{"compound": "zinc blende GaAs", "space_group": "F-43m", "system": "iridium replacing gallium (Ir(Ga)), charge state +1, 1 unpaired electron", "method": "r2SCAN", "remark": "rough, as its electronic state depends on the k-points", "on-site force constant of Ir (softest direction) [eV/Å²]": 15.6, "on-site force constant of Ir (intermediate direction) [eV/Å²]": 16.0, "on-site force constant of Ir (stiffest direction) [eV/Å²]": 16.0}